DFT results

At the DFT-r2SCAN level, Nb_Hg in stannite Cu2HgSiTe4 (1-in-5 replacement) shows a lattice constant a of 6.150 Å, a lattice parameter c of 11.86 Å, an average bond length at the dopant site (4 nearest neighbors) of 2.748 Å and a change in cell volume per atom of 0.130 %.
At the DFT-r2SCAN level, Al_Fe (site 2 of 6) in MnFe9CoPt (P4mm) (1-in-18 replacement) shows a lattice constant a of 4.099 Å, a lattice parameter c of 8.826 Å, an average bond length at the dopant site (8 nearest neighbors) of 2.521 Å and a change in cell volume per atom of 0.972 %.
At the DFT-r2SCAN level, In2Ga3AlAs6 (Pmm2) shows a lattice constant a of 4.106 Å, a b of 12.33 Å and a lattice parameter c of 5.825 Å.
According to DFT-r2SCAN, Ag2GaBSe4 (I-4) has a lattice constant a of 5.881 Å and a lattice parameter c of 10.16 Å.